WS2 on Mo0.25W0.75Se2 / HSE06 with r2SCAN's spin-orbit shift / computed lower sheet's gap: 1.74 eV / computed upper sheet's gap: 2.04 eV
cubic YN(100)/hexagonal AlN(10$\bar{1}$0) / r2SCAN+rVV10 / work of separation: 1.64 J/m² / shortest distance across: 2.00 Å / interface dipole: -1.66 eV